DFT results

Cd1 Mg1 Sb4 Si2 [I-4, #82]
functional: GGA-PBEsol
average electron effective mass: 0.06 mₑ

Ba1 Si2 Sr1 Zn2 [P-3m1, #164]
functional: PET-OMat-S (machine-learned potential)
lowest Γ-point phonon frequency excluding acoustic modes (imaginary reported as negative): 74.41 cm^-1

Cu1 Ge1 Sr1 [P6_3/mmc, #194]
functional: GGA-PBEsol
300 K lattice-scattering resistivity in the basal plane: 20.55 micro-ohm cm
phonon resistivity ρph parallel to c at T = 300 K: 333.9 micro-ohm cm
total EPC strength λ: 0.458
electronic MFP λe (T = 300 K): 5.160 nm

Na2TlInI4 [P2/m]
functional: mTASK
reciprocal of the direction-averaged inverse hole effective mass: 0.764 mₑ

C3 Ge2 [Imma, #74]
functional: HSE
calculated band gap: 0.0 eV

Cl2 Li1 Tl1 [Cmcm, #63]
functional: GGA-PBEsol
calculated lowest direct band-gap energy E_dir: 3.628 eV

Al1 Nb1 Pt1 Ru1 [I-4m2, #119]
functional: SevenNet-l3i5 (machine-learned potential)
cell volume per atom: 15 Å³/atom

Lu1 Na1 Se2 [R-3m, #166]
functional: HSE12s
cell volume per atom: 25 Å³/atom

Na2AlGaTe4 [I-42m]
functional: WC
formation energy from the elements: -0.6 eV/atom

Rh6AsP3 [Fmm2]
functional: r²SCAN
volumetric mass density: 9.153 g/cm^3
average nearest-neighbor distance: 2.330 Å
lattice constant a: 6.650 Å
cell parameter along the b axis: 6.848 Å
lattice parameter c: 12.51 Å
average distance from P to its 7 nearest neighbors: 2.405 Å

Be2HgZnTe4 [P3m1]
functional: HISS+SOC
c13: 29.35 GPa
c33: 126.0 GPa
c44: 24.31 GPa
Poisson's ratio from the Hill-averaged bulk and shear moduli: 0.274
speed of sound (longitudinal, polycrystalline): 3.845 km s⁻¹
polycrystalline shear wave velocity: 2.145 km s⁻¹

Ag1 Pd2 W1 [P4/mmm, #123]
functional: rMS-RPBEl
mean density of states in a window of roughly ±0.2 eV centred on EF: 0.439 states/eV per atom
mean Fermi speed: 5.825 10⁵ m/s